Calculated properties

Task: estimate the LDA result for Hg4Zn2S3Se3 in P3m1 (-1.5% biaxial strain in the (0001) plane).
Answer: atomic volume 24.0 A^3/atom